Computed values

Task: estimate the r²SCAN+rVV10, for one domain at 0 K result for BaFeF4 (barium iron fluoride) [Cmc21].
Answer: abs(d33) 1.1 pC/N

Q: What does r²SCAN, for one domain at 0 K give for Cd3BeSe4 [I-42m]?
A: The abs(d33) is 0.0 pC/N.

Q: What does r²SCAN, for one domain at 0 K give for Mn2GaPaO6 (manganese gallium protactinium oxide) [R3]?
A: The abs(d33) is 8.9 pC/N.

Q: What does r²SCAN, for one domain at 0 K give for chalcopyrite BeSnAs2 [I-42d]?
A: The abs(d33) is 0.0 pC/N.

Task: estimate the r²SCAN, for one domain at 0 K result for MgMnTe2 (magnesium manganese telluride) [P-4m2].
Answer: abs(d33) 0.0 pC/N

Q: What does r²SCAN+U, for one domain at 0 K give for ZnMnFe4O8 (zinc manganese iron oxide) [F-43m]?
A: The abs(d33) is 0.0 pC/N.

Task: estimate the r²SCAN+U, for one domain at 0 K result for LaCr3(BO3)4 [R32].
Answer: abs(d33) 0.0 pC/N

Task: estimate the r²SCAN+rVV10, for one domain at 0 K result for Mg2TeSe [R3m].
Answer: abs(d33) 5.2 pC/N

Task: estimate the r²SCAN, for one domain at 0 K result for CaZnOSe [P63mc].
Answer: abs(d33) 7.8 pC/N

Q: What does r²SCAN, for one domain at 0 K give for Y9Al5S21 [R3]?
A: The abs(d33) is 11.2 pC/N.